Computed values

HSE06 run on Co₄Lu₃YC₄ (I-42m) finished: magnetic moment = 0.65 Bohr magnetons per atom